Computed values

formula; system; method; remark; mean Br-Hf ICOHP for added Br bonded to 1 Hf [eV]; mean Br-Hf bond order (ICOBI) for added Br bonded to 1 Hf
initially clean amorphous HfO2 after adsorption of 7.5 HBr/nm²; 1.20 nm² surface cell; r2SCAN+rVV10; "a rebuilt layer, which a real surface needn't reach; from a provisional projection; one patch of a glass that a learned potential made"; -5.19; 1.03